Computed values

We ran DFT (LDA) on Ga₃AlN₂AsP (Cm, No. 8) and found that its formation energy is -0.42 eV/atom.